crystal; space group; theory; remark; ΔE(P2/c − this structure) [eV atom⁻¹]
HfI4; C2/c, No. 15; rev-vdW-DF2; has imaginary modes; 0.001